Simulation summary

gas-phase ion-pair formation e⁻ + CoCp(vtms) → Co(vtms)⁺ (rearranged) + Cp⁻ + e⁻, vtms: vinyltrimethylsilane by B2GP-PLYP-D3(BJ)//ωB97X-D3(BJ) (remark: not checked against measurements; spin-contaminated) => thermochemical threshold energy at 0 K 7.27 eV
Br-covered Si(100)-p(2×1) with all dimers doubly occupied (one Br per dimer Si), C atom (in C2H6Ga; bonded to 3 H and Ga; one of 2 alike) of reacted GaMe3 (split into C2H6BrGa (with Br from the slab, with no bond to the surface) and CH3 (on Si)), surface coverage 0.85 nm⁻² by r2SCAN ΔSCF on r2SCAN+rVV10 geometries (remark: not checked against measurements; other products may be lower) => core-level C 1s binding-energy shift (relative to C bonded to 3 H and Ga in gaseous GaMe3) -0.52 eV, initial-state part of the C 1s shift (relative to C bonded to 3 H and Ga in gaseous GaMe3) 0.75 eV, final-state (screening) part of the C 1s shift (relative to C bonded to 3 H and Ga in gaseous GaMe3) -1.27 eV